At the r2SCAN+rVV10 level, tin monoxide (SnO) (P4/ncc, no. 130) shows a ΔHf of -1.4 eV per atom. Experimentally, SnO (P4/nmm) has a formation enthalpy of -68.4 kcal/mol (single crystal, 298 K).